Simulation summary

C11H9N3O2 (P2_1) by r2SCAN+rVV10 => energy separation between the two highest valence bands 0.00 eV